compound, symmetry, method, zirconium 4d occupation number per atom, centroid of the occupied Zr 4d PDOS (E_F = 0) [eV], platinum 5d occupation number per atom, centroid of the occupied Pt 5d PDOS (E_F = 0) [eV], indium 5s occupation number per atom, centroid of the occupied In 5s PDOS (E_F = 0) [eV]
In5 Pt1 Zr1, P4/mmm, DFT (r2SCAN), 3.2, -2.35, 9.0, -4.10, 1.1, -6.34